Compound; Symmetry; Case; Functional; Remark; me* [m₀]
Zn₃Mg₃SSe₅; Cm; +2.25% biaxial strain in the (001) plane, other dimensions held; DFT-PBE; -; 0.13
calcium zinc oxide Ca₄ZnO₅; I4/mmm; +1.6% uniaxial strain along [001]; DFT-PBE; -; 0.45
calcite-type CdCO₃; -; -; PW91; -; 0.57
NaCrO2; C2/m; -; DFT-r2SCAN; -; 1.60
CdRb₂Se₂O₆; R3̄m; -; revTPSS; -; 0.64
AgCuCl2; P3m1; +3.6% biaxial strain in the (0001) plane; DFT-PBEsol; doubtful: the gap is so narrow that the bands may be inverted; 0.19
tetragonal scheelite BiVO4; I41/a; -; DFT-PBE; -; 1.13
hafnium chloride HfCl₄; P2/c; -; DFT (LDA); -; 2.05